DFT results

CeTh<sub>2</sub>O<sub>6</sub> (space group Immm); r2SCAN+rVV10; net magnetic moment μ: 0.00 μ_B/atom
KScAsF (space group P4/mmm); r2SCAN+rVV10; net magnetic moment μ: 0.00 μ_B/atom
Sr<sub>4</sub>Pd<sub>9</sub>Ag<sub>4</sub>H<sub>2</sub> (space group R-3m); r2SCAN; net magnetic moment μ: 0.00 μ_B/atom
Ba<sub>2</sub>Ca(O<sub>2</sub>)<sub>3</sub> (space group P2<sub>1</sub>/c); r2SCAN+rVV10; net magnetic moment μ: 0.00 μ_B/atom
h-ZrRuP (space group P-62m); r2SCAN; net magnetic moment μ: 0.00 μ_B/atom
KSbF6 (space group R-3); r2SCAN; net magnetic moment μ: 0.00 μ_B/atom
Th<sub>2</sub>AuGe<sub>3</sub> (space group Imm2); r2SCAN+rVV10; net magnetic moment μ: 0.00 μ_B/atom
Sr<sub>3</sub>Pd<sub>2</sub>As<sub>2</sub> (space group Immm); r2SCAN; net magnetic moment μ: 0.00 μ_B/atom
Re47Pb (space group P-62m); r2SCAN; net magnetic moment μ: 0.00 μ_B/atom
CaLaPdGa (space group Amm2); r2SCAN; net magnetic moment μ: 0.00 μ_B/atom
EuTmCuS<sub>3</sub> (space group Cmcm); r2SCAN (remark: 4f moments left out; the magnetic order is undecided); net magnetic moment μ: 1.17 μ_B/atom
2H-BaCoO<sub>3</sub>; r2SCAN+U (remark: the magnetic order is undecided); net magnetic moment μ: 0.20 μ_B/atom
Nb2SnSb3 (space group Cm); r2SCAN; net magnetic moment μ: 0.00 μ_B/atom
TbNi2P2 (space group I4/mmm, tetragonal); r2SCAN (remark: 4f moments left out); net magnetic moment μ: 0.00 μ_B/atom
YAlSi<sub>2</sub> (space group P-3m1); r2SCAN; net magnetic moment μ: 0.00 μ_B/atom
SrCu2Ga (space group R-3m); PBE; net magnetic moment μ: 0.00 μ_B/atom
LaPd<sub>2</sub>Si (space group Pnma); r2SCAN; net magnetic moment μ: 0.00 μ_B/atom
SrRh<sub>2</sub>Sb<sub>2</sub> (space group I4/mmm); r2SCAN+rVV10; net magnetic moment μ: 0.19 μ_B/atom
Na<sub>2</sub>PbHg<sub>3</sub>Cl<sub>12</sub> (space group C2/m); r2SCAN; net magnetic moment μ: 0.00 μ_B/atom
GdBi<sub>2</sub>AuO<sub>6</sub> (space group P2/m); r2SCAN; net magnetic moment μ: 0.00 μ_B/atom
MgAl<sub>2</sub>S<sub>4</sub> (space group P2<sub>1</sub>/m); r2SCAN; net magnetic moment μ: 0.00 μ_B/atom
Cs<sub>2</sub>SnO<sub>2</sub> (space group Pnma); r2SCAN+rVV10; net magnetic moment μ: 0.00 μ_B/atom
La<sub>2</sub>Pt<sub>2</sub>InGe<sub>3</sub> (space group Immm); PBEsol; net magnetic moment μ: 0.00 μ_B/atom
Li2PtCl6 (space group R-3, rhombohedral); HSE06+D3; net magnetic moment μ: 0.00 μ_B/atom